Relaxed structures from a DFT study of the gas-phase ligand exchange Al(C2H5)2F + Zn(C2H5)2 → Al(C2H5)3 + Zn(C2H5)F

They can include metastable forms and fragments. Learned potentials proposed many of the starting structures.

An intermediate (1 Al, 8 C, 1 F, 20 H and 1 Zn atoms, singlet), relaxed in ωB97X-D3(BJ):
31
pbc="F F F"
Al 0.445 -0.759 0.868
C -0.163 -1.647 2.502
H 0.558 -2.459 2.712
H -1.128 -2.159 2.34
C -0.253 -0.718 3.723
H -1.029 0.056 3.591
H 0.699 -0.188 3.904
H -0.5 -1.256 4.654
C 2.216 0.048 0.615
H 2.446 0.771 1.419
H 2.987 -0.739 0.701
C 2.342 0.734 -0.756
H 2.141 0.03 -1.583
H 3.343 1.157 -0.947
H 1.634 1.578 -0.861
F 0.068 -1.644 -0.601
Zn -0.654 0.215 -1.343
C -0.953 0.937 0.589
H -0.869 1.959 0.172
H -0.363 1.076 1.519
C -2.417 0.645 0.967
H -3.076 0.663 0.083
H -2.521 -0.352 1.421
H -2.819 1.381 1.683
C -0.955 0.377 -3.265
H -1.184 1.425 -3.522
H -1.865 -0.198 -3.512
C 0.229 -0.132 -4.102
H 1.14 0.464 -3.924
H 0.021 -0.087 -5.185
H 0.478 -1.179 -3.862

An intermediate (1 Al, 8 C, 1 F, 20 H and 1 Zn atoms, singlet), relaxed in ωB97X-D3(BJ):
31
pbc="F F F"
Al -0.147 0.96 -0.396
C -1.524 0.487 0.933
H -2.032 -0.458 0.654
H -2.326 1.248 0.872
C -1.013 0.387 2.379
H -0.521 1.318 2.705
H -0.268 -0.42 2.493
H -1.818 0.179 3.105
C 0.643 2.738 -0.558
H 1.554 2.707 -1.182
H -0.067 3.372 -1.121
C 0.953 3.394 0.798
H 0.046 3.492 1.417
H 1.385 4.404 0.695
H 1.675 2.801 1.387
F -0.545 0.166 -1.893
Zn 0.057 -1.595 -0.676
C -0.868 -3.256 -1.103
H -0.72 -3.987 -0.29
H -0.388 -3.696 -1.995
C -2.367 -3.043 -1.366
H -2.889 -2.66 -0.473
H -2.538 -2.312 -2.173
H -2.874 -3.979 -1.659
C 1.547 -0.409 0.127
H 1.767 -1.192 0.876
H 1.551 0.484 0.789
C 2.706 -0.3 -0.88
H 2.848 -1.246 -1.429
H 3.665 -0.059 -0.395
H 2.511 0.474 -1.638
